Crystal; Space group; Theory; Heat of formation [eV per atom]
monoclinic Sc2ZrCo2; C2/c, no. 15; r²SCAN; -0.12
trigonal Sc2H2BrCl3; P3m1, no. 156; r2SCAN+rVV10; -1.81
monoclinic Hf4Mn2In5; P2/m, no. 10; r²SCAN; -0.21
Rb2BaO2; P-3m1; r2SCAN+rVV10; -1.76
half-Heusler YPdSb; F-43m, no. 216; r²SCAN; -1.24
monoclinic ScNiZn4; C2/m, no. 12; r²SCAN; -0.27
Y11Fe4Ga9; Cmmm; r²SCAN; -0.41
tetragonal CaCrMnC2; I-4m2, no. 119; r²SCAN; -0.06
orthorhombic NbV6Ru5; Cmmm, no. 65; r²SCAN; -0.30
rhombohedral Ca3Y3ScS8; R-3m, no. 166; r²SCAN; -2.37
orthorhombic LiScHfO4; Imma, no. 74; r²SCAN; -3.40
orthorhombic AuNbS3; Cmcm, no. 63; r²SCAN; -0.73
orthorhombic Fr2Cu2VTe4; C222, no. 21; r2SCAN+rVV10; -0.66
tetragonal Ta8N; P42/mnm, no. 136; r²SCAN; -0.34
orthorhombic Bi2Ga2Cr2O9; Pbam, no. 55; r2SCAN+U; -2.00
rhombohedral Ca2TmBiO6; R3, no. 146; r²SCAN; -2.70